{"formula": "Ni2ZnO4", "sg": "I41/a, no. 88", "xc": "r2SCAN+U", "site magnetic moment (max.) [Bohr magnetons]": 1.00, "net magnetization [T]": 0.34, "FM stabilisation energy against the most favourable competing order [meV per magnetic atom]": 8}